DFT results

amorphous silicon oxycarbide with 9% C and no H (modelled as Si42C10O64), one H2 molecule, at one cell's bottleneck, in a ring of 10 Si, 1 C and 9 O atoms, centred 2.33 Å from the nearest atom of the undisturbed glass, closest contact H to O 2.20 Å by PBE0-D3(BJ) on r2SCAN+rVV10 geometries (remark: not checked against measurements; the glass is a bond-switching model) => activation energy for permeation, from the gas phase to the top of the easiest path through the glass 0.09 eV, migration energy E_m (deepest site to the peak of the lowest-barrier path across the glass) 0.24 eV
H-containing amorphous SiOCN (11 at.% H, simulated as Si40O40N18C10H14), one CH4 molecule by PBE0-D3(BJ) on r2SCAN+rVV10 geometries (remark: not checked against measurements; the glass is a bond-switching model) => median E_a for permeation (highest transition state on the easiest route through the glass vs. the free gas, n = 5 cells) 1.13 eV, median migration energy E_m of 5 model cells (deepest site to the peak of the lowest-barrier path across the glass) 1.53 eV
amorphous SiO2 with one OH group to six Si (modelled as Si36O75H6), one Ne atom by r2SCAN on r2SCAN+rVV10 geometries (remark: not checked against measurements; the glass is a bond-switching model; in some cells the top is approximate, as no saddle converged) => median E_a for permeation (highest transition state on the easiest route through the glass vs. the free gas, n = 5 cells) 0.40 eV, median migration energy E_m of 5 model cells (deepest site to the peak of the lowest-barrier path across the glass) 0.48 eV
a-SiCN:H with 39 at.% H (modeled as Si36N22C28H54), one CO2 molecule, at the bottleneck of one simulation cell, in a ring of 12 Si, 5 C and 7 N atoms, centered 1.79 Å from the nearest atom of the unperturbed glass, shortest contact O–H 1.99 Å by r2SCAN on r2SCAN+rVV10 geometries (remark: not checked against measurements; the glass is a bond-switching model; for the intact gas, which may also react with the glass) => activation energy for permeation, from the gas phase to the top of the easiest path through the glass 1.47 eV, migration energy E_m (deepest site to the peak of the lowest-barrier path across the glass) 1.74 eV
amorphous TiO2, one Ar atom, at one cell's bottleneck, in a ring of 5 Ti and 5 O atoms, centred 1.46 Å from the nearest atom of the undisturbed glass, closest contact Ar to O 2.40 Å by PBE0-D3(BJ) on r2SCAN+rVV10 geometries (remark: not checked against measurements; a learned potential made the glass; bonds of the glass change; a lower path may be missing) => activation energy for permeation, from the gas phase to the top of the easiest path through the glass 4.46 eV, migration energy E_m (deepest site to the peak of the lowest-barrier path across the glass) 3.42 eV
borophosphosilicate glass (Si28B6P4O75, B:P:Si = 3:2:14), one CO2 molecule, at the bottleneck of a single glass model, ring made of 6 Si, 2 B and 8 O, centered 2.46 Å from the nearest atom of the undeformed glass, closest gas–glass pair O–O at 2.51 Å by r2SCAN on r2SCAN+rVV10 geometries (remark: not checked against measurements; the glass is a bond-switching model) => activation energy for permeation, from the gas phase to the top of the easiest path through the glass 1.13 eV, migration energy E_m (deepest site to the peak of the lowest-barrier path across the glass) 1.31 eV
porous OSG (SiCOH) network of composition Si27C18O45H54 with three Si atoms for every two methyl groups, one CO2 molecule, at the migration bottleneck of one glass model, centred 2.39 Å from the nearest atom before gas insertion, tightest contact 2.54 Å from guest O to host H by rev-vdW-DF2 on r2SCAN+rVV10 geometries (remark: not checked against measurements; the glass is a bond-switching model; the gas only turns or shifts at the saddle; a lower path may be missing; the top is approximate, as no saddle converged) => activation energy for permeation, from the gas phase to the top of the easiest path through the glass -0.14 eV, migration energy E_m (deepest site to the peak of the lowest-barrier path across the glass) 0.20 eV
a-SiO2 after densification, one NO molecule by rev-vdW-DF2 on r2SCAN+rVV10 geometries (remark: not checked against measurements; the glass is a bond-switching model; the search can miss sites where the gas takes an electron or reacts; in some cells a lower path may be missing) => median E_a for permeation (highest transition state on the easiest route through the glass vs. the free gas, n = 5 cells) 1.64 eV, median migration energy E_m of 5 model cells (deepest site to the peak of the lowest-barrier path across the glass) 1.71 eV
amorphous-phase ZrO2, one He atom, single-cell bottleneck in a ring containing 4 zirconium and 4 oxygen atoms, center-to-nearest-atom distance 1.62 Å in the pristine glass, closest approach 1.90 Å between He and O by PBE0-D3(BJ) on r2SCAN+rVV10 geometries (remark: not checked against measurements; a learned potential made the glass) => activation energy for permeation, from the gas phase to the top of the easiest path through the glass 1.54 eV, migration energy E_m (deepest site to the peak of the lowest-barrier path across the glass) 1.38 eV
amorphous-phase Si4O5N2, one He atom, at one supercell's bottleneck, ringed by 6 Si, 1 N and 5 O atoms and centred 2.13 Å from the nearest atom of the empty host, with a closest He–O contact of 2.27 Å by rev-vdW-DF2 on r2SCAN+rVV10 geometries (remark: not checked against measurements; a learned potential made the glass) => activation energy for permeation, from the gas phase to the top of the easiest path through the glass 0.41 eV, migration energy E_m (deepest site to the peak of the lowest-barrier path across the glass) 0.47 eV
amorphous-phase Al3O3N, one H2 molecule, at one supercell's bottleneck, ringed by 5 Al, 1 N and 4 O atoms and centred 1.59 Å from the nearest atom of the empty host, with a closest H–O contact of 1.40 Å by PBE0-D3(BJ) on r2SCAN+rVV10 geometries (remark: not checked against measurements; a learned potential made the glass; for the intact gas, which may also react with the glass) => activation energy for permeation, from the gas phase to the top of the easiest path through the glass 1.81 eV, migration energy E_m (deepest site to the peak of the lowest-barrier path across the glass) 1.83 eV
H-containing amorphous SiBCN (8 at.% H, simulated as Si28B24N54C8H10), one N2 molecule, at one cell's bottleneck, in a ring of 3 Si, 4 B, 1 C and 6 N atoms, centred 1.4 Å from the nearest atom of the undisturbed glass, closest contact N to H 1.91 Å by r2SCAN+rVV10 (remark: not checked against measurements; the glass is a bond-switching model; for the intact gas, which may also react with the glass) => activation energy for permeation, from the gas phase to the top of the easiest path through the glass 1.96 eV, migration energy E_m (deepest site to the peak of the lowest-barrier path across the glass) 2.34 eV, ΔE_ZPE for the barrier to permeation 0.07 eV